Calculated properties

TiW7 (P4/mmm), vanadium on the titanium site, on 1 of 4 sublattice sites; PET-OMat-S (machine-learned potential); energy of substitution 0.1 eV
RbLaTl2I6 (R3), cadmium on the thallium site (site 1 of 2), on 1 of 6 sublattice sites; hybrid DFT (HSE06); energy of substitution 1.4 eV
Ni3In (P63/mmc), platinum on the nickel site, on 1 of 18 sublattice sites; MS1 (remark: doubtful: it includes the strain energy of another functional's geometry); energy of substitution -0.6 eV
Ta2Si (I4/mcm), platinum on the tantalum site, on 1 of 16 sublattice sites; DFT-PBEsol; energy of substitution 0.4 eV
NbNi3Se4 (P-43m), copper on the nickel site, on 1 of 12 sublattice sites; r2SCAN+rVV10; energy of substitution -0.1 eV
Sn2OF5 (C2/m), selenium on the oxygen site, on 1 of 4 sublattice sites; r2SCAN+rVV10; energy of substitution 3.9 eV
GaAlPSb (Pm), tin on the aluminum site (site 1 of 3), on 1 of 12 sublattice sites; r2SCAN+D3(BJ)-ATM+SOC (remark: doubtful: it includes the strain energy of another functional's geometry); energy of substitution 1.8 eV
In3GaAl2As6 (Pm), Zn substituting for Al (site 2 of 2), 1 in 4; PBEsol+D3 (remark: doubtful: it includes the strain energy of another functional's geometry); energy of substitution 0.9 eV
Mg2Sn2GeO8 (C2/m), antimony on the tin site, on 1 of 4 sublattice sites; AM05 (remark: doubtful: it includes the strain energy of another functional's geometry); energy of substitution 1.8 eV
SnGe2Si3N8 (R-3m), phosphorus on the nitrogen site (next to 1 Ge and 3 Si), on 1 of 16 sublattice sites; SCAN (remark: doubtful: it includes the strain energy of another functional's geometry); energy of substitution 3.2 eV
Zr2TaRh (P4/mmm), hafnium on the tantalum site, on 1 of 8 sublattice sites; rev-vdW-DF2 (remark: doubtful: it includes the strain energy of another functional's geometry); energy of substitution -0.2 eV
TeO3 (R-3c), calcium on the tellurium site, on 1 of 8 sublattice sites; MACE-MPA-0 (machine-learned potential); energy of substitution 2.1 eV
Al6C3N2 (R-3m), fluorine on the carbon site (6-fold site), on 1 of 12 sublattice sites; hybrid DFT (HSE06); energy of substitution 0.1 eV
TaSn4S6Se4 (P3m1), phosphorus on the sulfur site (site 6 of 6), on 1 of 18 sublattice sites; r2SCAN+D3(BJ); energy of substitution 2.2 eV
CaWO4 (C2/c), barium on the calcium site, on 1 of 4 sublattice sites; r2SCAN+D3(BJ)-ATM; energy of substitution 0.7 eV
SiO2 (C2/m), aluminum on the silicon site (site 2 of 3), on 1 of 12 sublattice sites; r2SCAN+D4 (remark: doubtful: it includes the strain energy of another functional's geometry); energy of substitution 2.8 eV
BaMg6Zn4 (P-6m2), Sn substituting for Zn (8-fold site), 1 in 12; DFT (r2SCAN); energy of substitution -0.6 eV
Cu2Al3 (P-3m1), calcium on the copper site, on 1 of 12 sublattice sites; BEEF-vdW (remark: doubtful: it includes the strain energy of another functional's geometry); energy of substitution 0.9 eV
TiCo6P4 (P-6m2), chlorine on the phosphorus site (6-fold site), on 1 of 12 sublattice sites; PET-OMAD-S (machine-learned potential); energy of substitution 3.0 eV
Ga4Te3S (P-3m1), zinc on the gallium site (site 2 of 4), on 1 of 24 sublattice sites; HSE06+D3(BJ) (remark: doubtful: it includes the strain energy of another functional's geometry); energy of substitution 0.9 eV
TaNbCo3Al3 (P4mm), ruthenium on the cobalt site (next to 4 Al, 4 Co and 4 Ta), on 1 of 12 sublattice sites; r2SCAN+rVV10 (remark: doubtful: it includes the strain energy of another functional's geometry); energy of substitution -0.9 eV
SrAgIn (P31m), lithium on the silver site (next to 3 In and 6 Sr), on 1 of 9 sublattice sites; DFT-PBEsol; energy of substitution 0.4 eV
HfV2MoO6 (R3), titanium on the vanadium site (site 1 of 2), on 1 of 8 sublattice sites; DFT (r2SCAN) (remark: doubtful); energy of substitution -6.4 eV
KAuSe (Cmcm), zinc on the gold site, on 1 of 8 sublattice sites; r2SCAN+rVV10 (remark: doubtful: a missing or small moment may come from starting with too little spin, or none); energy of substitution 1.3 eV
W4MoS10 (R3m), arsenic on the sulfur site (site 5 of 10), on 1 of 30 sublattice sites; optPBE-vdW (remark: doubtful: it includes the strain energy of another functional's geometry); energy of substitution 2.0 eV
Ca2In8Sn (Cmmm), strontium on the calcium site, on 1 of 6 sublattice sites; DFT-PBEsol; energy of substitution 0.1 eV
Zr3Al2O (P4132), S substituting for O, 1 in 4; r2SCAN+D3(BJ)-ATM; energy of substitution 2.5 eV
CdHg3SeTe3 (R3m), antimony on the selenium site, on 1 of 4 sublattice sites; hybrid DFT (HSE06) (remark: doubtful: it includes the strain energy of another functional's geometry); energy of substitution 1.5 eV
CaIrB (C2/m), strontium on the calcium site, on 1 of 12 sublattice sites; DFT (r2SCAN); energy of substitution 0.2 eV
MgCdHg6S8 (P-42m), tellurium on the sulfur site (next to 1 Cd and 3 Hg), on 1 of 16 sublattice sites; PBEsol+D3 (remark: doubtful: it includes the strain energy of another functional's geometry); energy of substitution 1.1 eV
Zr5AlPb2 (C2/c), germanium on the aluminum site, on 1 of 4 sublattice sites; DFT-PBEsol; energy of substitution -1.2 eV
Hg3Zn2Te5 (Cm), vanadium on the zinc site, on 1 of 6 sublattice sites; DFT (r2SCAN); energy of substitution 0.6 eV